With r2SCAN+rVV10, we obtain for MgS2Sb2Se2 (#186) a compression modulus of 41 GPa. Calculations on IrPSn (#31) (temperature: 300) with Boltzmann equation in PET-MAD, on a structure that the potential relaxed and DFT didn't yield a mean phonon thermal conductivity κ_ph at 300 K from the Peierls-Boltzmann equation with a learned interatomic potential of 16.17 W/mK, a lattice thermal conductivity along the most conductive direction at 300 K from the Boltzmann transport equation with a machine-learned potential of 18.34 W/mK, a smallest principal value of the MLIP-based BTE lattice thermal conductivity tensor at 300 K of 14.35 W/mK, a MLIP-based Boltzmann-transport lattice thermal conductivity anisotropy (highest/lowest direction) at 300 K of 1.28, a mean lattice contribution to the thermal conductivity at 300 K with all elements monoisotopic (Boltzmann equation, machine-learnt potential) of 17.08 W/mK and an average fractional linewidth Γ/ω at T = 300 K from the phonon BTE with an ML potential of 0.56 %. Calculations on a (201)-oriented As2BaZn2 surface (#62) with r2SCAN+rVV10 yield a specific surface energy of 0.8 J/m². With r2SCAN, we obtain for Na2O4PRb (#33) (remark: without LO-TO splitting) a highest-frequency Γ mode without LO–TO splitting of 1084 cm⁻¹. With the Bethe-Salpeter equation for an X-ray absorption spectrum (on r2SCAN's bands), we obtain for F6NOP (#4) a σ_abs at the first O K-edge XAS peak (BSE) of 10.22 Mb. Calculations on a (010)-oriented Au2Cs surface (#51) with r2SCAN+rVV10 yield an E_vac − E_F of 2.9 eV. With RPBE, we obtain for BiGa (#129) (compare: elements) a RPBE equilibrium volume of 29.35 Å³ per atom and an energy of formation E_f at the RPBE level of 0.048 eV/atom. Calculations on AgAuCuTe6Y3 (#143) (temperature: 300) with r2SCAN yield a c-axis lattice thermal conductivity at 300 K from the Boltzmann transport equation with r2SCAN of 0.46 W/mK. Calculations on SF4 (Fdd2) with rev-vdW-DF2 yield an average volume per atom of 16 Å³ per atom. Calculations on As3LiSi2 (#36) with DD-RSH-CAM with spin-orbit coupling yield a calculated band gap E_g of 1.7 eV. With r2SCAN, we obtain for Al4CuLi (#123) a magnetic moment of 0.0 μB per atom. With r2SCAN, we obtain for kyanite (Al2O5Si) (#2) a magnetic moment of 0.0 μB per atom. With an independent-particle absorption spectrum (r2SCAN, shifted to HSE06's gap), we obtain for AlLa3S7Ti (#173) a calculated blueshift of the optical absorption onset from the electronic band gap of 0.04 eV, a birefringence at a wavelength of 589 nm of 1.039 and a refractive index at 589 nm of 2.43. Calculations on CsBa5Ta4Nb2O18 (Pmmm) with r2SCAN yield a mass density of 8.11 g/cm3, a decomposition energy ΔE_d (compound minus competing phases) of 43 meV atom⁻¹, a cohesive energy per atom of 6.64 eV/atom and a total DOS at the Fermi energy of 0.22 per eV per atom. With r2SCAN+rVV10, we obtain for a (311)-oriented F4N2O2Zn surface (#12) a specific surface energy of 0.4 J/m². With r2SCAN+rVV10, we obtain for the (110) surface of Hf2Sb3 (P4/nmm) a specific surface energy of 0.8 J/m².